Ca₂HfZrSb₄ (space group P2/m), neutral Hf-on-Ca antisite defect (HfCa) (site 1 of 2), 32-atom cell, μ_i = μ_i(pure element)
functional: PBEsol
formation enthalpy: 1.4 eV

Zn₂GeSiN₄ (space group Pm), neutral Zn vacancy defect (VZn) (3-fold site), 32-atom cell, μ_i = μ_i(pure element)
functional: r2SCAN+rVV10+SOC
formation enthalpy: 4.6 eV

TiCoSn (space group P6₃/mmc), neutral Ti-on-Co antisite defect (TiCo), 36-atom cell, μ_i = μ_i(pure element)
functional: mBEEF
remark: doubtful: it includes the strain energy of another functional's geometry
formation enthalpy: 0.4 eV

Cs3MnI5 (space group I4/mcm), neutral I interstitial, 36-atom cell, from the pure elements
functional: optPBE-vdW
remark: doubtful: it includes the strain energy of another functional's geometry
formation enthalpy: 0.2 eV

disodium peroxide (NaO) (space group P6₃/mmc), neutral He interstitial (Heᵢ), 32-atom simulation cell, O-rich chemical potentials
functional: r2SCAN
formation enthalpy: 0.7 eV

InGaSe2 (space group P-6m2), neutral In vacancy (next to 1 In and 3 Se), 48-atom cell, from the pure elements
functional: r2SCAN+D3(BJ)
remark: doubtful
formation enthalpy: 2.9 eV

Ga₉NAs₈ (space group P31m), neutral Ga vacancy defect (VGa) (site 3 of 4), 36-atom cell, μ_i = μ_i(pure element)
functional: LDA
remark: doubtful: it includes the strain energy of another functional's geometry
formation enthalpy: 3.2 eV

ordered Sn₀.₃₇₅Si₀.₆₂₅ (space group P4̄m2), neutral Si vacancy defect (VSi) (next to 4 Si), 32-atom simulation cell, Sn-rich chemical potentials
functional: LDA
remark: doubtful: it includes the strain energy of another functional's geometry
formation enthalpy: 3.2 eV

YAgS₂ (space group C2/m), neutral S vacancy defect (VS) (site 2 of 2), 32-atom cell, μ_i = μ_i(pure element)
functional: TM
remark: doubtful: it includes the strain energy of another functional's geometry
formation enthalpy: 3.3 eV

CsAlTe₃ (space group P2₁/c), neutral Ar interstitial (Arᵢ), 40-atom cell, μ_i = μ_i(pure element)
functional: PET-OMat-S (machine-learned potential)
formation enthalpy: 0.5 eV

SrMg₂In₆ (space group Immm), neutral In vacancy defect (VIn) (5-fold site), 36-atom cell, μ_i = μ_i(pure element)
functional: r2SCAN+D3(BJ)
remark: doubtful: a label or description may not fit the structure that was computed
formation enthalpy: 0.9 eV

CaLaRh₂ (space group P4/mmm), neutral La-on-Ca antisite defect (LaCa), 32-atom cell, μ_i = μ_i(pure element)
functional: HSE06
remark: doubtful: it includes the strain energy of another functional's geometry
formation enthalpy: -0.6 eV

Ba3Y2MoO9 (space group P-3m1), neutral Y-on-Ba antisite (site 1 of 2), 30-atom cell, from the pure elements
functional: r2SCAN
formation enthalpy: 1.8 eV

CuSbSe (space group Pnma), neutral Cu vacancy defect (VCu), 24-atom cell, μ_i = μ_i(pure element)
functional: HSE06
remark: doubtful: it includes the strain energy of another functional's geometry
formation enthalpy: 0.7 eV

Ba₃Rh₂BiO₉ (space group P3̄m1), neutral Rh vacancy defect (VRh), 30-atom cell, μ_i = μ_i(pure element)
functional: LDA
remark: doubtful: it includes the strain energy of another functional's geometry
formation enthalpy: 4.5 eV

Ge₉Si₂C (space group P3m1), neutral Ge vacancy defect (VGe) (site 2 of 9), 48-atom cell, μ_i = μ_i(pure element)
functional: PET-MAD-S 1.6 (machine-learned potential)
formation enthalpy: 3.1 eV

HgZn2S2Se (space group R3m), neutral S interstitial, 24-atom cell, from the pure elements
functional: r2SCAN
formation enthalpy: 3.2 eV

Ca2Ir4Ga3Sn (space group P-4m2), neutral Ir vacancy (site 1 of 3), 30-atom cell, from the pure elements
functional: r2SCAN+SOC
remark: doubtful: it includes the strain energy of another functional's geometry
formation enthalpy: 1.1 eV

AlOCl, neutral Al vacancy in a sheet, 24-atom cell, from the pure elements
functional: LDA
remark: doubtful: it includes the strain energy of another functional's geometry
formation enthalpy: 10.6 eV

W3MoC4 (space group P-6m2), neutral C vacancy (next to 3 Mo and 3 W), 32-atom cell, from the pure elements
functional: PBEsol
formation enthalpy: 2.7 eV

Ge₂Si₅C₅ (space group P3m1), neutral interstitial Si (Siᵢ), 48-atom cell, μ_i = μ_i(pure element)
functional: optPBE-vdW
remark: doubtful: it includes the strain energy of another functional's geometry
formation enthalpy: 2.5 eV

Cd₅HgTe₆ (space group R3), neutral Cd vacancy defect (VCd) (site 1 of 3), 24-atom cell, μ_i = μ_i(pure element)
functional: r2SCAN
formation enthalpy: 2.9 eV

MgLaCu₂Si₂ (space group C2/m), neutral La vacancy defect (VLa), 24-atom cell, μ_i = μ_i(pure element)
functional: PBEsol
remark: doubtful: it relaxed to a cell whose proportions differ from the given one's by over 8%
formation enthalpy: 4.7 eV

Cd₅Zn₃S₇Se (space group P3m1), neutral Cd vacancy defect (VCd) (site 3 of 5), 48-atom cell, μ_i = μ_i(pure element)
functional: HSE06
remark: doubtful: it includes the strain energy of another functional's geometry
formation enthalpy: 4.9 eV

Mn₃Ga₄ (space group R3̄m), neutral Ga-on-Mn antisite defect (GaMn) (11-fold site), 28-atom simulation cell, Ga-rich chemical potentials
functional: PET-OMat-S (machine-learned potential)
formation enthalpy: 0.4 eV

HfTi₄MoN₆ (space group C2/m), neutral Hf-on-Ti antisite defect (HfTi) (site 2 of 2), 36-atom cell, μ_i = μ_i(pure element)
functional: r2SCAN+D3(BJ)
remark: doubtful: it includes the strain energy of another functional's geometry
formation enthalpy: 0.1 eV

Zr₅C₄N (space group Immm), neutral C vacancy defect (VC) (site 2 of 2), 30-atom cell, μ_i = μ_i(pure element)
functional: LDA
remark: doubtful: it includes the strain energy of another functional's geometry
formation enthalpy: 1.3 eV

HfSn₃S₇Se (space group Cm), neutral Sn vacancy defect (VSn) (next to 4 S and 2 Se), 24-atom cell, μ_i = μ_i(pure element)
functional: rVV10
formation enthalpy: 2.9 eV

Cu₆ZnGa (space group P6̄m2), neutral H interstitial (Hᵢ), 24-atom cell, μ_i = μ_i(pure element)
functional: HSE06
remark: doubtful: it includes the strain energy of another functional's geometry
formation enthalpy: 1.0 eV

W₂Ir₉Pt (space group P4/mmm), neutral Ir-on-Pt antisite defect (IrPt), 48-atom cell, μ_i = μ_i(pure element)
functional: HSE06
remark: doubtful: it includes the strain energy of another functional's geometry
formation enthalpy: 0.4 eV

KYIn₂I₆ (space group R3), neutral Y-on-In antisite defect (YIn) (site 1 of 2), 30-atom cell, μ_i = μ_i(pure element)
functional: PBEsol
formation enthalpy: -0.2 eV

SnGe₁₃ (space group Cm), neutral Ge vacancy defect (VGe) (site 3 of 13), 42-atom simulation cell, Ge-rich chemical potentials
functional: r2SCAN
remark: doubtful
formation enthalpy: 2.6 eV